DFT results

r2SCAN run on Pt5RhSc2 (Pbam) finished: mean Bader atomic volume of scandium = 9.1 Å³, mean Bader atomic volume of rhodium = 15.9 Å³, mean Bader atomic volume of platinum = 18.1 Å³